DFT results

formula & system & method & remark & boron-11 hyperfine tensor eigenvalue closest to zero [MHz] & intermediate-magnitude principal value of the ¹¹B hyperfine tensor [MHz] & largest-magnitude principal value of A(¹¹B) [MHz] & core-polarization contribution to the ¹¹B isotropic hyperfine coupling constant [MHz] \\
\hline
α-quartz SiO2 & K_i-B_Si complex, charge +1, spin 1/2, about C1 symmetry, nucleus: B with 3 O at 1.35 to 1.38 Å, part of the defect, 2.79 Å from the atom with the most spin & hybrid DFT (HSE06) & in a test radical the isotropic part was over 25% off the all-electron value & -1.19 & -1.47 & 1.71 & 0.02 \\